Relaxed structures from a DFT study of interstitial B at the C core of the Frank partial of vacancy type in SiC (P63mc)

They can include metastable forms and reference structures, such as a clean host or a free molecule. Learned potentials proposed many of the starting structures, and made any amorphous part.

The defect in the dipole's cell (BC360Si360, charge -1), relaxed in r2SCAN:
721
Lattice="15.9459 -19.0004 0.0069 16.0182 19.0004 0.1043 0 0 12.3107" pbc="T T T"
C 15.934 -9.075 0.033
Si 19.469 -8.426 0.049
C 9.035 3.022 0.048
C 21.248 -8.98 0.05
C 14.192 -6.493 0.053
C 19.476 -6.539 0.072
Si 15.976 -5.93 0.07
Si 21.231 -5.858 0.074
C 16.023 -4.059 0.105
C 21.247 -3.993 0.094
C 10.713 -3.756 0.056
Si 17.785 -3.436 0.11
Si 12.54 -3.341 0.103
C 17.863 -1.564 0.148
Si 21.351 -0.914 0.15
Si 10.758 3.814 0.123
Si 21.248 3.982 0.145
Si 16.032 4.056 0.146
C 10.709 5.658 0.101
Si 7.117 5.783 0.054
C 21.276 5.841 0.106
C 16.013 5.93 0.118
Si 12.469 6.399 0.109
Si 17.771 6.566 0.112
C 7.125 7.688 0.055
C 12.474 8.274 0.091
C 17.768 8.456 0.089
Si 10.663 8.7 0.079
Si 15.994 9.079 0.088
C 12.67 -1.512 0.178
Si 10.945 -0.867 0.244
Si 16.12 -0.936 0.158
C 11.103 0.927 0.241
C 16.121 0.93 0.187
Si 9.331 1.229 0.248
Si 19.534 1.548 0.218
Si 14.385 1.552 0.195
C 14.295 3.414 0.151
C 19.491 3.417 0.152
C 21.271 0.914 0.301
Si 6.661 0.346 1.345
C 25.259 0.457 1.347
C 7.996 -3.403 1.441
Si 4.472 -2.302 1.446
C 4.532 -0.362 1.391
Si 0.804 0.318 1.435
C 16.79 -16.756 1.476
C 18.625 -14.197 1.523
C 13.237 -14.044 1.504
Si 15.038 -13.494 1.516
Si 20.413 -13.501 1.546
C 15.045 -11.575 1.545
C 9.732 -11.113 1.522
Si 13.289 -10.831 1.539
C 7.942 -8.413 1.507
Si 11.514 -8.165 1.544
C 6.15 -5.719 1.487
Si 7.96 -5.28 1.474
C 2.63 -2.912 1.455
Si 24.223 -1.102 1.539
C 30.898 -0.309 1.543
Si 27.189 0.527 1.481
C 6.31 2.414 1.485
Si 2.68 2.873 1.478
C 20.402 -11.569 1.572
Si 18.609 -10.99 1.562
C 18.595 -9.089 1.582
C 13.267 -8.941 1.558
C 23.923 -8.726 1.598
Si 16.827 -8.456 1.579
Si 22.115 -8.293 1.595
C 16.839 -6.566 1.605
C 22.114 -6.425 1.61
C 11.518 -6.287 1.564
Si 18.604 -5.933 1.614
Si 13.332 -5.838 1.595
Si 23.863 -5.703 1.6
C 18.639 -4.06 1.642
C 13.388 -3.988 1.64
C 23.84 -3.883 1.598
Si 15.169 -3.418 1.649
Si 20.389 -3.401 1.641
Si 9.842 -3.146 1.624
Si 25.495 -2.972 1.593
C 29.11 -2.932 1.569
C 27.369 2.515 1.565
Si 29.193 3.02 1.579
Si 8.058 3.356 1.614
Si 23.878 3.791 1.577
C 8.035 5.275 1.602
C 23.934 5.636 1.59
Si 25.756 5.992 1.604
Si 9.78 6.133 1.634
Si 20.415 6.498 1.643
C 9.798 8.013 1.62
Si 7.981 8.397 1.6
C 15.127 8.427 1.631
C 20.417 8.377 1.623
Si 23.993 8.704 1.612
Si 13.335 8.955 1.627
Si 18.654 9.066 1.624
C 13.322 10.852 1.606
C 18.637 10.959 1.605
Si 11.512 11.31 1.6
Si 22.194 11.386 1.607
Si 16.858 11.63 1.605
C 11.496 13.224 1.589
C 16.837 13.55 1.585
Si 13.219 14.092 1.582
Si 18.636 14.165 1.584
Si 14.976 16.754 1.559
C 15.259 -1.553 1.694
C 20.483 -1.542 1.682
Si 13.525 -0.916 1.715
Si 18.722 -0.937 1.691
C 8.488 0.796 1.747
C 13.558 0.931 1.746
C 18.691 0.926 1.747
Si 16.952 1.561 1.725
C 11.676 3.35 1.689
C 16.895 3.437 1.689
C 22.093 3.353 1.688
Si 13.411 4.001 1.684
Si 18.64 4.051 1.686
C 13.378 5.855 1.654
C 18.641 5.925 1.656
Si 15.129 6.54 1.653
C 9.964 -1.357 1.777
Si 11.817 1.529 1.778
Si 22.165 1.509 1.879
B 8.585 -0.645 2.136
C 7.173 -0.887 2.814
Si 24.479 1.27 2.833
Si 3.59 0.289 2.918
C 14.045 -16.696 3.009
Si 15.883 -16.103 3.019
Si 12.386 -13.307 3.047
Si 8.843 -7.88 3.049
C 8.828 -5.993 3.036
Si 5.273 -5.018 3.019
C 5.278 -3.127 2.991
Si 7.099 -2.704 2.968
C 1.721 -0.331 2.968
C 28.061 -0.272 3.043
C 3.593 2.235 3.012
Si 5.405 2.943 3.025
C 15.919 -14.176 3.05
Si 17.721 -13.557 3.065
C 17.72 -11.634 3.094
C 12.386 -11.394 3.074
Si 15.945 -10.972 3.089
Si 21.263 -10.869 3.12
Si 10.639 -10.585 3.065
C 15.935 -9.076 3.111
C 21.249 -8.981 3.129
C 10.602 -8.698 3.078
Si 14.177 -8.372 3.104
Si 19.469 -8.427 3.127
Si 24.798 -8.027 3.139
C 14.192 -6.494 3.131
C 19.476 -6.539 3.15
C 24.799 -6.157 3.138
Si 15.976 -5.93 3.147
Si 10.659 -5.618 3.117
Si 26.521 -5.26 3.135
Si 22.986 -3.312 3.136
C 26.491 -3.331 3.129
Si 28.16 -2.331 3.103
C 23.15 -1.417 3.111
Si 29.967 0.352 3.078
C 24.699 3.086 3.095
Si 26.547 3.317 3.114
C 5.383 4.91 3.086
C 26.604 5.237 3.139
Si 7.118 5.779 3.135
Si 23.075 6.316 3.141
C 7.126 7.686 3.137
C 10.665 10.579 3.141
C 15.974 10.979 3.148
Si 14.176 11.557 3.143
Si 19.523 11.557 3.146
C 14.146 13.496 3.124
C 19.496 13.457 3.128
Si 15.928 14.185 3.121
C 15.901 16.113 3.102
Si 17.73 16.744 3.091
Si 21.231 -5.858 3.152
C 16.023 -4.059 3.181
C 21.247 -3.993 3.172
C 10.711 -3.775 3.18
Si 17.785 -3.436 3.186
Si 12.532 -3.346 3.186
C 17.861 -1.563 3.224
Si 16.118 -0.935 3.232
Si 21.352 -0.914 3.227
C 9.028 3.061 3.222
C 14.293 3.414 3.228
C 19.492 3.417 3.23
Si 10.752 3.819 3.223
Si 21.248 3.982 3.223
Si 16.03 4.056 3.223
C 10.707 5.662 3.184
C 21.276 5.841 3.184
C 16.012 5.93 3.196
Si 12.467 6.4 3.189
Si 17.771 6.566 3.191
C 23.076 8.187 3.151
C 12.475 8.275 3.169
C 17.769 8.456 3.169
Si 10.662 8.699 3.159
Si 21.319 8.937 3.16
Si 15.994 9.077 3.167
C 21.296 10.82 3.15
C 12.651 -1.511 3.254
Si 10.923 -0.874 3.294
C 10.969 0.92 3.31
C 16.117 0.93 3.263
Si 19.535 1.548 3.295
Si 14.379 1.552 3.27
C 21.272 0.914 3.379
Si 9.155 1.233 3.375
Si 6.335 0.093 4.296
C 4.476 -0.401 4.445
C 25.26 0.457 4.425
C 7.986 -3.4 4.532
C 2.611 -2.926 4.535
Si 4.439 -2.355 4.507
Si 0.797 0.318 4.51
C 6.364 2.299 4.537
Si 2.675 2.871 4.55
C 16.787 -16.757 4.554
C 18.623 -14.199 4.601
C 13.237 -14.045 4.581
Si 15.037 -13.494 4.593
Si 20.41 -13.501 4.627
C 15.044 -11.575 4.622
C 9.732 -11.114 4.601
Si 18.608 -10.991 4.641
Si 13.289 -10.832 4.617
C 13.268 -8.942 4.637
C 7.943 -8.412 4.59
Si 11.515 -8.168 4.627
C 6.153 -5.716 4.566
Si 7.966 -5.28 4.567
C 29.109 -2.932 4.647
Si 24.223 -1.102 4.617
C 30.894 -0.309 4.622
Si 27.189 0.527 4.559
C 27.368 2.514 4.643
Si 14.974 16.753 4.637
C 20.4 -11.57 4.654
C 18.595 -9.089 4.659
C 23.924 -8.728 4.677
Si 16.827 -8.456 4.656
Si 22.116 -8.293 4.673
C 16.84 -6.566 4.682
C 22.115 -6.426 4.688
C 11.523 -6.295 4.651
Si 18.604 -5.933 4.691
Si 13.335 -5.839 4.674
Si 23.864 -5.702 4.678
C 18.64 -4.06 4.719
C 13.392 -3.988 4.717
C 23.84 -3.883 4.676
Si 15.172 -3.419 4.726
Si 20.389 -3.401 4.719
Si 9.797 -3.035 4.692
Si 25.495 -2.972 4.671
Si 29.193 3.02 4.657
Si 8.036 3.374 4.714
Si 23.878 3.791 4.655
C 8.018 5.279 4.701
C 23.934 5.636 4.668
C 13.374 5.848 4.732
C 18.641 5.925 4.734
Si 25.756 5.991 4.682
Si 9.776 6.127 4.717
Si 15.127 6.538 4.732
Si 20.415 6.497 4.722
C 9.797 8.008 4.702
Si 7.979 8.394 4.68
C 15.125 8.424 4.711
C 20.416 8.376 4.704
Si 23.993 8.704 4.692
Si 13.332 8.951 4.706
Si 18.654 9.065 4.707
C 13.321 10.849 4.686
C 18.636 10.957 4.693
Si 11.512 11.309 4.679
Si 22.195 11.386 4.689
Si 16.855 11.626 4.685
C 11.496 13.223 4.667
C 16.832 13.545 4.667
Si 13.218 14.092 4.66
Si 18.628 14.153 4.661
C 15.258 -1.553 4.767
C 20.482 -1.542 4.759
Si 13.523 -0.917 4.786
Si 18.722 -0.937 4.767
C 13.537 0.927 4.807
C 18.69 0.927 4.823
Si 11.787 1.506 4.837
Si 16.951 1.561 4.8
C 11.682 3.33 4.763
C 16.894 3.437 4.765
C 22.093 3.353 4.766
Si 13.41 3.994 4.762
Si 18.64 4.051 4.764
C 9.916 -1.184 4.871
Si 22.166 1.509 4.956
C 8.746 -0.068 5.101
C 7.29 -0.579 5.715
Si 24.479 1.27 5.91
Si 7.181 -2.539 6.003
C 1.719 -0.333 6.043
Si 3.572 0.288 6.005
C 14.045 -16.696 6.087
Si 15.881 -16.103 6.096
C 15.917 -14.176 6.128
Si 17.718 -13.558 6.141
Si 12.386 -13.306 6.125
Si 10.638 -10.584 6.144
Si 8.848 -7.874 6.13
C 8.835 -5.983 6.117
Si 5.311 -4.969 6.095
C 5.343 -3.027 6.063
C 28.061 -0.272 6.122
C 3.596 2.228 6.08
Si 5.419 2.903 6.092
C 17.718 -11.636 6.172
C 12.385 -11.394 6.152
Si 15.944 -10.972 6.167
Si 21.26 -10.867 6.199
C 15.935 -9.076 6.188
C 21.249 -8.98 6.207
C 10.6 -8.698 6.157
Si 14.178 -8.371 6.182
Si 19.469 -8.427 6.204
Si 24.799 -8.027 6.217
C 14.194 -6.493 6.209
C 19.476 -6.539 6.227
C 24.8 -6.157 6.216
Si 15.977 -5.929 6.224
Si 21.232 -5.858 6.23
Si 10.658 -5.585 6.181
Si 26.522 -5.26 6.213
C 21.248 -3.993 6.249
C 10.702 -3.719 6.229
Si 22.986 -3.312 6.214
C 26.491 -3.331 6.207
Si 28.16 -2.331 6.181
C 23.15 -1.417 6.188
Si 29.967 0.352 6.157
C 24.699 3.086 6.173
Si 26.546 3.317 6.192
C 5.386 4.882 6.155
C 26.604 5.237 6.217
Si 7.11 5.779 6.221
Si 23.075 6.317 6.22
C 7.122 7.685 6.221
C 23.076 8.188 6.23
C 12.469 8.263 6.247
C 17.768 8.455 6.25
Si 10.661 8.696 6.238
Si 21.32 8.941 6.24
Si 15.992 9.077 6.247
C 10.665 10.577 6.219
C 21.3 10.827 6.231
C 15.973 10.979 6.228
Si 14.176 11.556 6.222
Si 19.536 11.573 6.224
C 14.146 13.496 6.204
C 19.524 13.491 6.205
Si 15.927 14.185 6.201
C 15.9 16.113 6.182
Si 17.726 16.742 6.173
C 16.024 -4.059 6.258
Si 17.786 -3.436 6.263
Si 12.538 -3.339 6.258
C 17.862 -1.563 6.3
C 12.675 -1.512 6.332
Si 16.118 -0.935 6.307
Si 21.352 -0.914 6.304
C 16.111 0.93 6.334
Si 14.37 1.55 6.339
C 8.991 2.888 6.263
C 14.294 3.411 6.304
C 19.492 3.417 6.307
Si 10.734 3.757 6.291
Si 21.249 3.982 6.3
Si 16.031 4.055 6.3
C 10.691 5.619 6.26
C 21.276 5.841 6.263
C 16.011 5.928 6.274
Si 12.459 6.383 6.266
Si 17.77 6.565 6.27
Si 10.96 -0.868 6.375
C 11.029 0.924 6.419
Si 19.536 1.548 6.371
C 21.272 0.914 6.456
Si 9.207 1.037 6.521
Si 6.364 0.225 7.386
C 4.499 -0.364 7.516
C 25.259 0.457 7.503
C 16.791 -16.757 7.63
C 6.166 -5.69 7.643
Si 7.972 -5.239 7.633
C 8.001 -3.333 7.587
C 2.63 -2.909 7.61
Si 4.462 -2.314 7.589
Si 0.8 0.319 7.591
Si 27.189 0.527 7.638
C 6.357 2.293 7.633
Si 2.678 2.872 7.628
C 18.622 -14.201 7.676
C 13.236 -14.044 7.659
Si 15.036 -13.493 7.671
Si 20.409 -13.513 7.7
C 15.043 -11.574 7.7
C 20.4 -11.578 7.726
C 9.731 -11.113 7.679
Si 18.607 -10.993 7.717
Si 13.287 -10.829 7.695
C 18.596 -9.091 7.737
C 13.266 -8.937 7.714
Si 16.828 -8.456 7.734
C 7.943 -8.405 7.667
Si 11.513 -8.157 7.7
C 11.519 -6.275 7.719
Si 13.336 -5.835 7.75
Si 25.495 -2.971 7.749
C 29.11 -2.931 7.726
Si 24.223 -1.102 7.695
C 30.897 -0.309 7.7
C 27.368 2.515 7.721
Si 29.193 3.02 7.735
Si 23.878 3.791 7.733
C 23.934 5.635 7.746
C 11.496 13.223 7.745
C 16.842 13.552 7.743
Si 13.219 14.092 7.739
Si 18.641 14.168 7.739
Si 14.975 16.754 7.717
C 23.925 -8.728 7.754
Si 22.117 -8.293 7.75
C 16.841 -6.566 7.76
C 22.115 -6.426 7.765
Si 18.605 -5.932 7.769
Si 23.864 -5.702 7.756
C 18.64 -4.06 7.796
C 13.392 -3.985 7.792
C 23.84 -3.883 7.753
Si 15.174 -3.418 7.802
Si 20.39 -3.401 7.796
Si 9.816 -3.013 7.772
C 15.268 -1.554 7.845
C 20.483 -1.542 7.836
Si 18.722 -0.937 7.844
Si 8.04 3.325 7.775
C 11.682 3.33 7.841
C 16.896 3.436 7.841
C 22.093 3.352 7.844
Si 13.411 3.994 7.838
Si 18.641 4.05 7.841
C 8.028 5.241 7.764
C 13.374 5.847 7.809
C 18.642 5.925 7.811
Si 25.756 5.992 7.76
Si 9.777 6.111 7.791
Si 15.127 6.537 7.808
Si 20.415 6.499 7.8
C 9.796 7.997 7.777
Si 7.981 8.396 7.756
C 15.124 8.424 7.788
C 20.417 8.379 7.782
Si 23.993 8.709 7.77
Si 13.33 8.947 7.783
Si 18.656 9.071 7.783
C 13.32 10.847 7.763
C 18.641 10.968 7.767
Si 11.512 11.309 7.756
Si 22.202 11.402 7.765
Si 16.859 11.631 7.762
Si 13.539 -0.915 7.867
C 13.561 0.928 7.892
C 18.691 0.926 7.898
Si 11.82 1.513 7.933
Si 16.952 1.56 7.873
C 9.949 -1.177 7.952
Si 22.165 1.508 8.034
C 8.765 -0.067 8.191
C 7.292 -0.56 8.774
Si 24.479 1.27 8.989
C 5.352 -3.01 9.14
Si 7.187 -2.512 9.078
C 1.731 -0.327 9.122
Si 3.587 0.302 9.094
C 14.046 -16.695 9.164
Si 15.883 -16.103 9.175
C 15.918 -14.176 9.205
Si 17.718 -13.558 9.22
Si 12.385 -13.305 9.203
C 17.718 -11.636 9.249
C 12.385 -11.392 9.229
Si 15.944 -10.972 9.244
Si 10.637 -10.581 9.219
C 10.6 -8.692 9.23
Si 8.847 -7.863 9.204
C 8.834 -5.964 9.187
Si 5.317 -4.953 9.175
C 28.062 -0.272 9.199
Si 29.969 0.353 9.235
C 3.598 2.237 9.162
Si 5.417 2.915 9.187
C 5.385 4.888 9.23
Si 21.26 -10.868 9.271
C 15.935 -9.075 9.265
C 21.249 -8.98 9.283
Si 14.178 -8.37 9.259
Si 19.469 -8.426 9.282
Si 24.799 -8.026 9.294
C 14.194 -6.492 9.285
C 19.476 -6.539 9.305
C 24.8 -6.157 9.294
Si 15.977 -5.929 9.302
Si 21.231 -5.858 9.307
Si 10.66 -5.578 9.258
Si 26.521 -5.259 9.29
C 16.025 -4.059 9.336
C 21.247 -3.993 9.327
C 10.708 -3.712 9.306
Si 17.787 -3.436 9.341
Si 12.544 -3.336 9.336
Si 22.986 -3.312 9.292
C 26.491 -3.331 9.285
Si 28.16 -2.33 9.259
C 23.149 -1.416 9.266
C 8.995 2.886 9.334
C 24.699 3.086 9.25
Si 26.547 3.317 9.269
C 26.604 5.238 9.294
C 10.693 5.62 9.338
Si 7.112 5.78 9.283
C 21.276 5.841 9.34
Si 23.075 6.318 9.297
Si 12.461 6.384 9.343
Si 17.772 6.568 9.346
C 7.123 7.684 9.286
C 23.075 8.189 9.306
C 12.469 8.263 9.325
C 17.769 8.459 9.325
Si 10.661 8.696 9.312
Si 21.321 8.946 9.315
Si 15.993 9.079 9.322
C 10.664 10.577 9.295
C 21.303 10.835 9.305
C 15.975 10.982 9.304
Si 14.177 11.558 9.297
Si 19.54 11.581 9.302
C 14.149 13.498 9.28
C 19.531 13.5 9.282
Si 15.933 14.189 9.278
C 15.908 16.117 9.258
Si 17.738 16.749 9.253
C 17.865 -1.564 9.379
C 12.689 -1.51 9.41
Si 16.123 -0.936 9.387
Si 21.351 -0.914 9.382
C 16.127 0.929 9.412
Si 19.533 1.547 9.449
Si 14.394 1.551 9.417
C 14.299 3.413 9.379
C 19.491 3.417 9.385
Si 10.74 3.758 9.37
Si 21.248 3.982 9.378
Si 16.034 4.056 9.376
C 16.013 5.93 9.35
Si 10.981 -0.861 9.461
C 11.047 0.931 9.502
C 21.27 0.914 9.533
Si 9.222 1.038 9.608
Si 6.382 0.234 10.5
C 4.516 -0.357 10.602
C 25.26 0.457 10.58
C 16.79 -16.755 10.708
C 13.237 -14.044 10.736
Si 15.037 -13.494 10.749
C 7.943 -8.406 10.739
C 6.167 -5.686 10.721
Si 7.973 -5.235 10.711
C 8.004 -3.329 10.662
C 2.638 -2.903 10.69
Si 4.474 -2.305 10.675
Si 0.808 0.32 10.673
Si 27.189 0.527 10.715
C 6.365 2.319 10.724
Si 2.677 2.873 10.712
C 18.623 -14.197 10.754
Si 20.409 -13.499 10.775
C 15.044 -11.574 10.778
C 20.399 -11.568 10.8
C 9.731 -11.112 10.755
Si 18.607 -10.99 10.793
Si 13.289 -10.83 10.772
C 18.595 -9.089 10.814
C 13.267 -8.94 10.79
C 23.924 -8.727 10.83
Si 16.827 -8.455 10.811
Si 22.115 -8.293 10.827
Si 11.515 -8.163 10.773
C 16.839 -6.565 10.838
C 22.114 -6.425 10.843
C 11.522 -6.286 10.789
Si 18.604 -5.933 10.847
Si 13.336 -5.837 10.826
Si 23.863 -5.702 10.833
C 23.839 -3.883 10.831
Si 25.494 -2.971 10.826
C 29.111 -2.931 10.802
Si 24.223 -1.102 10.772
C 30.901 -0.307 10.777
C 27.369 2.515 10.798
Si 29.193 3.02 10.812
Si 8.046 3.378 10.832
Si 23.878 3.792 10.81
C 8.022 5.277 10.826
C 23.934 5.636 10.823
Si 25.756 5.993 10.837
Si 7.98 8.396 10.83
Si 23.993 8.709 10.845
C 13.321 10.85 10.838
C 18.642 10.97 10.842
Si 11.513 11.309 10.832
Si 22.202 11.404 10.842
Si 16.86 11.633 10.839
C 11.497 13.223 10.822
C 16.844 13.555 10.82
Si 13.22 14.093 10.815
Si 18.644 14.173 10.818
Si 14.978 16.755 10.794
C 18.639 -4.06 10.875
C 13.394 -3.987 10.87
Si 15.175 -3.419 10.881
Si 20.389 -3.401 10.874
Si 9.817 -3.01 10.851
C 15.27 -1.555 10.926
C 20.483 -1.542 10.915
Si 18.722 -0.938 10.924
C 11.697 3.337 10.917
C 16.895 3.437 10.921
C 22.093 3.352 10.921
Si 13.42 4 10.913
Si 18.64 4.05 10.919
C 13.379 5.852 10.886
C 18.642 5.925 10.888
Si 9.778 6.127 10.864
Si 15.13 6.54 10.885
Si 20.415 6.499 10.876
C 9.797 8.007 10.851
C 15.126 8.426 10.864
C 20.416 8.379 10.856
Si 13.333 8.952 10.859
Si 18.656 9.072 10.859
C 9.958 -1.168 11.025
Si 13.54 -0.917 10.952
C 13.59 0.927 10.963
C 18.691 0.926 10.979
Si 11.862 1.517 11.002
Si 16.953 1.56 10.956
Si 22.164 1.508 11.112
C 8.786 -0.043 11.27
C 7.341 -0.553 11.866
Si 24.479 1.269 12.066
C 14.046 -16.695 12.242
C 5.359 -3.009 12.224
Si 7.197 -2.515 12.168
C 1.736 -0.326 12.201
Si 3.619 0.299 12.199
C 3.596 2.241 12.24
Si 15.884 -16.103 12.253
C 15.919 -14.175 12.283
Si 17.721 -13.557 12.298
Si 12.386 -13.306 12.28
C 17.72 -11.634 12.327
C 12.386 -11.393 12.306
Si 15.945 -10.972 12.322
Si 21.262 -10.868 12.35
Si 10.639 -10.583 12.297
C 10.602 -8.695 12.307
Si 14.177 -8.371 12.337
Si 8.845 -7.874 12.278
C 8.832 -5.985 12.26
Si 10.661 -5.606 12.325
Si 5.317 -4.955 12.256
Si 28.16 -2.33 12.336
C 23.149 -1.417 12.344
C 28.062 -0.272 12.276
Si 29.969 0.353 12.312
Si 5.4 2.945 12.269
C 24.699 3.086 12.328
Si 26.547 3.317 12.347
C 5.383 4.914 12.3
C 15.907 16.117 12.335
Si 17.739 16.751 12.332
Si 24.798 -8.026 12.372
C 24.799 -6.157 12.371
Si 26.521 -5.26 12.367
Si 22.986 -3.312 12.369
C 26.491 -3.331 12.362
C 26.604 5.238 12.371
Si 23.075 6.317 12.373
C 23.076 8.189 12.381
Si 21.32 8.942 12.39
C 10.665 10.58 12.372
C 21.301 10.827 12.378
C 15.975 10.981 12.379
Si 14.177 11.559 12.374
Si 19.539 11.578 12.379
C 14.148 13.498 12.356
C 19.53 13.498 12.361
Si 15.931 14.19 12.355
